DFT results

compound & space group & system & method & remark & result \\
\hline
gas-phase dissociative ionization e⁻ + VMe → V⁺ + CH3 + 2 e⁻ & - & - & r2SCAN-D4//ωB97X-D3(BJ) & not checked against measurements & 0 K thermochemical threshold energy 9.11 eV \\
α-quartz SiO2(0001) with 9.7 geminal silanols per nm² & - & surface O atom (bonded to 2 Si; 2.3 Å below the surface's top heavy atom; one of 7 alike) & PBEsol ΔSCF on r2SCAN+rVV10 geometries & its lab check passed, but had no case like this & oxygen 1s ionisation energy referred to the vacuum level and calibrated against one measured line 538.09 eV; O 1s chemical shift referenced to the substrate's own O 1s line 0.11 eV \\
H-terminated Si(001)-(2×1) apart from the reaction site, with one Ge atom in the nearest equivalent top-layer site not bonded to the reaction site & - & reaction Cl* + H* → HCl(g) (recombinative desorption) at neighbouring atoms of two dimers in one row (Si-Cl and Si-H), periodic surface cell, 2.36 nm² & transition-state theory on HSE06-D3(BJ)//r2SCAN+rVV10 & r2SCAN+rVV10 missed its lab check on barriers; a lower path may exist; the saddle may be that of another motion & log k (base 10, s⁻¹), 400 °C -8.5; log k (base 10, s⁻¹), 600 °C -3.1; log k (base 10, s⁻¹), 800 °C 0.2; log k (base 10, s⁻¹), 1000 °C 2.5 \\
PH$_3$ adsorbed on the clean β-Mo$_2$N(001) surface & - & molecularly adsorbed at 0.69 per nm² & vdW-DF2 & the surface is metastable, as it has a lower form; at best metastable, as a reacted form is lower in r2SCAN+rVV10 & shortest bond from adsorbate P to surface Mo 2.58 Å \\
wurtzite Al$_{0.75}$Sc$_{0.25}$N co-doped with Zn on 8.33% of cation sites and O on 8.33% of anion sites & - & 0 GPa, one Al$_{32}$Sc$_{12}$Zn$_4$N$_{44}$O$_4$ quasirandom supercell, spatially uniform +P to −P switching through P6_3/mmc & r2SCAN & not checked against measurements & switching barrier E$_b$ 143.9 meV per formula unit; energy offset of the reversed-polarization state from the starting state, without dopant migration 24.4 meV per formula unit \\
superlattice of alternating rutile TiO$_2$ and SnO$_2$ layers in the (001) orientation & - & 3 and 1 cation planes in turn, stress-free, space group Imma, the ideal rutile cell's axes a ≤ b, single domain at 0 K and fixed strain & PBEsol & the same calculation in r2SCAN+rVV10 missed its lab check; undoped rutile TiO2 comes out much too soft & finite-field dielectric constant along the stacking direction between ±1 MV/cm 160; induced polarization P$_{ind}$ (1 MV/cm, E ⊥ layers) 14.05 μC/cm²; stored energy density ∫E dP from 0 to 1 MV/cm normal to the layers 6.42 J/cm³ \\
gallium monoarsenide & F$\bar{4}$3m & O substituting for As at the As core of a 90° Shockley partial, Burgers vector 1/6⟨112⟩, line along ⟨110⟩, glide plane (111), core structure: glide set, with the double-period reconstruction, one defect per 16.0 Å of line & r2SCAN & - & d$_{NN}$(O) at the dislocation core, q = -1 1.93 Å; Löwdin charge on O at the dislocation core in charge state -1 -0.69 e; distance of the lowest-energy site from the dislocation core centre, charge state -1 3.8 Å; percentage excess in Voronoi volume, in the pristine core, at its preferred site in charge state -1 -2.0 % \\
gaseous C5Me5⁺ & - & triplet, cation of: pentamethylcyclopentadienyl radical & ωB97X-D3(BJ) & - & Hirshfeld charge on each CH$_3$ group 0.14 e; Hirshfeld charge on each C atom that bears no H 0.06 e; integrated spin density per CH$_3$ group (Hirshfeld partitioning) 0.07; Hirshfeld spin population on each C atom that bears no H 0.33 \\
Al$_2$Sc & Fd$\bar{3}$m & exchange of a host Al atom with a neighboring Al vacancy, jump vector (0, 0.25, 0.25) in fractional coordinates, jump length 2.67 Å & r2SCAN & not checked against measurements & migration barrier 0.62 eV \\
adsorbate-free Ru(0001) & - & surface Ru atom (bonded to 9 Ru, and to N of the adsorbate; 0.2 Å above the adsorbate-free surface's top heavy atom; one of 3 alike) beside intact adsorbed ZrCp(NMe2)3, surface concentration Γ = 0.99 nm⁻² & r2SCAN+rVV10 & - & shortest Ru–Ru bond length 2.65 Å; largest bond length d(Ru–Ru) 2.84 Å; Ru–N bond length to the adsorbate 2.20 Å \\
MoH2 adsorbed on Si-terminated hexagonal MoSi2(10-11) & - & - & rev-vdW-DF2 & this method missed its lab check; the surface itself rearranges; an adsorbed atom has sunk below the surface & reaction energy for formation from Mo(s) and H$_2$(g) 0.42 eV \\
gas-phase dissociative electron attachment e⁻ + BF3(OMe2) → BF2(OMe2) + F⁻ & - & - & CCSD(T)//ωB97X-D3(BJ) & not checked against measurements & 0 K thermochemical threshold energy 4.11 eV \\
reaction Ir(Cp)* → Ir(cyclo[CCHCHCHCH])* + H* on Si-terminated IrSi(011) (axes b < a < c) & - & - & harmonic transition-state theory on optB88-vdW//rev-vdW-DF2 & the same calculation in rev-vdW-DF2 missed its lab check on barriers & log10 k$_f$(200 °C) in s⁻¹ -3.3; log10 k$_f$(300 °C) in s⁻¹ -0.6; log10 k$_f$(400 °C) in s⁻¹ 1.3; log10 of the reverse reaction rate per site in s⁻¹ at unit coverages and 300 °C 3.8 \\
o-Hf$_{0.5}$Zr$_{0.5}$O$_2$(100) on a-SiO$_2$ & - & Zr atom (bonded to 6 O at 2.03 to 2.29 Å and 1 H at 2.15 Å; bonded to the added H; 1.1 Å into the orthorhombic Hf0.5Zr0.5O2 from the interface) at interstitial H (charge -1; 0.4 Å into the amorphous SiO2 from the interface) in a stack & PBEsol ΔSCF on HSE06 geometries & atoms' shifts narrowly missed their lab check; one small model of the interface; the alloy is an ordered stand-in & change in the same atom's Zr 3d binding energy on introducing the defect -0.38 eV; Zr 3d chemical shift due to initial-state effects, relative to the same atom in the defect-free system -0.33 eV; Zr 3d chemical shift due to final-state effects, relative to the same atom in the defect-free system -0.05 eV \\
hafnium zirconate & Pc & hydrogen at an interstitial site (H$_\text{i}$), ordered alloy, lowest-energy configuration along the migration path & HSE06 & a rival form or path lies close; not checked against measurements & lowest principal elastic dipole moment at charge +1 and E$_F$ = E$_v$ (positive sign: defect expands the lattice) -1.8 eV; intermediate principal value of the elastic dipole tensor (positive = expansive) for charge state +1, Fermi level at the VBM 3.3 eV; highest elastic dipole principal value for the defect with charge +1, Fermi level at the top of the valence band (expansion positive) 5.5 eV \\
gaseous AlHCl2 & - & name: dichlorohydridoaluminium & ωB97M-V without VV10//ωB97X-D3(BJ) & - & μ 1.08 D \\
sulfur substituting for germanium in a free-standing black-phosphorus-like puckered GeS monolayer & - & - & r2SCAN+rVV10 + spin-orbit coupling & the same atoms are lower as another defect; one charge is never the lowest in HSE06 (negative U); such values missed their lab check & (0/-) charge transition level above the VBM 1.32 eV; (0/-) charge transition level below the CBM 0.63 eV; CTL (0/-1) w.r.t. vacuum -4.01 eV \\
polar orthorhombic (Pca21) Hf$_{0.5}$Zr$_{0.5}$O$_2$ with Sc on 12.5% of the cation sites and compensating vacancies on 3.12% of the O sites & - & Hf$_{14}$Zr$_{14}$Sc$_4$O$_{62}$ SQS (one configuration), (111) film, in-plane strain 0% biaxial, single domain, long axis labelled 1, polarization axis labelled 3 with its sense taken from the fluorite parent & r2SCAN & not checked against measurements & stiffness tensor element c$_{11}$ 321 GPa; stiffness tensor element c$_{22}$ 390 GPa; stiffness tensor element c$_{33}$ 401 GPa; stiffness tensor element c$_{23}$ 129 GPa; stiffness tensor element c$_{13}$ 98 GPa; stiffness tensor element c$_{12}$ 129 GPa \\
iPrOH adsorbed on bare InP(110) & - & molecularly adsorbed at 0.68 per nm² & r2SCAN+rVV10 & - & shortest bond from adsorbate O to surface In 2.31 Å; largest C-O bond length change upon adsorption 0.027 Å; largest O-H bond length change upon adsorption 0.020 Å \\
polar orthorhombic Hf$_{0.5}$Zr$_{0.5}$O$_2$ (space group 29) with a cation-site Ce fraction of 3.12% & - & zero stress, one Zr$_{16}$Hf$_{15}$CeO$_{64}$ SQS supercell, best unconstrained minimum-energy path found for switching 32 f.u. & r2SCAN & not checked against measurements; its saddle is one of uniform reversal & switching barrier E$_b$ 53.9 meV per formula unit \\
the reaction Ta(CH3CH(CH2)CH3)(CH3)3Cl* → Ta(CH3)3Cl* + CH3CH(CH2)CH3* on Al-terminated Al3Ta(110) & - & - & RPBE//rev-vdW-DF2 & this method puts whole depositions too far uphill & energy change of the surface reaction, each species adsorbed on its own -1.45 eV \\
the gas-phase ligand exchange MoH2Cp2 + AlCl3 → MoHCp2Cl + AlHCl2 & - & - & PW6B95-D3(BJ)//ωB97X-D3(BJ) & not checked against measurements & 298 K reaction enthalpy 79.1 kJ/mol \\
gas-phase reaction ZrCl3(NHEt) → ZrHCl3 + HN=CHMe & - & - & CCSD(T)//PBE0-D3(BJ) & not checked against measurements & ΔH_298K for the reaction 222.0 kJ/mol \\
amorphous 3:2:1 indium-gallium-zinc oxide & - & O atom (bonded to 1 In, 1 Ga and 1 Zn; 3.24 Å from the defect) at an O vacancy (charge 0; the missing O was bonded to 3 In and 1 Ga; nearest metals Ga at 1.4 Å, In at 1.8 Å, In at 2.3 Å, In at 2.9 Å and Ga at 3.7 Å) & HSE06 on r2SCAN geometries & such values missed their lab check; a learned potential made the glass; the structure isn't a minimum in HSE06 & ¹⁷O C_Q 5.20 MHz \\
m-zirconium(IV) oxide & - & germanium on the zirconium site next to a vacancy on the oxygen sublattice (Ge$_\text{Zr}$–V$_\text{O}$), charge -2, on the O site with 3 Zr at 2.05 to 2.16 Å, atom: Ge with 2 O at 1.96 to 1.98 Å, part of the defect & r2SCAN ΔSCF & such values missed their lab check & Ge 2p binding energy minus that of germanium substituting for zirconium in charge state 0 -3.22 eV; initial-state contribution to the Ge 2p core-level shift relative to substitutional Ge on the Zr site in charge state 0 -2.56 eV; core-hole screening contribution to the Ge 2p binding-energy shift with respect to substitutional Ge_Zr with charge 0 -0.66 eV \\
bare C54-TiSi2(001) & - & reaction Ru(acac)2(CO)2 → Ru(acac)2(CO)* + CO* (with further changes of bonds; Ru(acac)2(CO)2 = bis(acetylacetonato)dicarbonylruthenium), 1.57 nm² cell, gas at 10 Pa & transition-state theory on r2SCAN+rVV10 & this method missed its lab check on sticking probabilities; a lower path may exist; a lower, reacted state exists; includes a rearrangement of the surface; the adsorbed molecule has a nearly broken bond; the slab has a lower form; with estimated vibrations & log10(ν / s⁻¹) of the reaction out of the adsorbed state at 250 °C 14.9; log10[k(250 °C)/s⁻¹] for the adsorbed precursor state reacting -8.7 \\
isolated Na⁰–Cs⁰ atom pair & - & energy: CM frame, scattering: classical, potential: repulsive part, state: lowest found & scalar-relativistic r2SCAN & not checked against measurements & momentum-transfer cross section at 100 eV 3.97 Å²; momentum-transfer cross section at 300 eV 2.27 Å²; momentum-transfer cross section at 1000 eV 1.13 Å² \\
melt-quenched amorphous InGaZnO$_4$ (quench rate 3 K/ps) & - & O atom (neighbours Ga at 1.79 Å (which has 3 O), In at 2.11 Å (5 O), In at 2.29 Å (5 O); 2.33 Å from the defect) at an O vacancy holding one H (charge +1; as H on metal; the missing O was bonded to 2 In, 1 Ga and 1 Zn; nearest metals Ga at 1.6 Å, Zn at 2.0 Å, In at 2.2 Å, In at 2.6 Å and Zn at 3.3 Å) & HSE06 on r2SCAN geometries & such values missed their lab check; a learned potential made the glass; the sign means little, as η is near 1 & ¹⁷O C_Q -4.33 MHz; electric field gradient asymmetry parameter 0.95 \\
amorphous 4:2:3 indium-gallium-zinc oxide & - & O atom (bonded to 2 In, 1 Ga and 1 Zn at 1.96 to 2.32 Å), undefected host, quenched structure no. 5 & HSE06 on r2SCAN geometries & such values missed their lab check; a learned potential made the glass & ¹⁷O C_Q 3.10 MHz \\
gaseous SiH3(vinyl) & - & name: vinylsilane & r2SCAN-D4//ωB97X-D3(BJ) & not checked against measurements & ionization energy without geometry relaxation 10.06 eV; AIE 9.54 eV \\
H-terminated Si(110) & - & reaction SnCl2(g) + H* → SnHCl2* (insertion in a surface bond) at a surface Si atom, slab area 1.25 nm² per cell & r2SCAN+rVV10 & - & d_Sn–Si (newly formed bond, final state) 2.60 Å; d_Sn–H (newly formed bond, final state) 1.71 Å \\
isolated Nb⁰–Sb⁰ atom pair & - & lowest-energy state found, with respect to the isolated atoms & scalar-relativistic Hartree-Fock & not checked against measurements & potential energy of interaction with the atoms 0.8 Å apart 611.6 eV; potential energy of interaction with the atoms 0.9 Å apart 382.4 eV; potential energy of interaction with the atoms 1 Å apart 250.5 eV; potential energy of interaction with the atoms 1.1 Å apart 169.4 eV; potential energy of interaction with the atoms 1.2 Å apart 116.3 eV; potential energy of interaction with the atoms 1.3 Å apart 80.03 eV \\